DFT results

Calculations on a Ga_Sb (q = 0) center in Sn2GaAu7Sb2 in I4/mmm (supercell of 24 atoms) with DFT-r2SCAN yield an average DOS within approximately ±0.4 eV of the Fermi level of 0.400 states/eV per atom. Calculations on substitutional vanadium on the Ti site (6-fold site) in NiTi2 in Fd-3m (1 of 16 replaced) with DFT-r2SCAN yield an average DOS within approximately ±0.4 eV of the Fermi level of 1.316 states/eV per atom.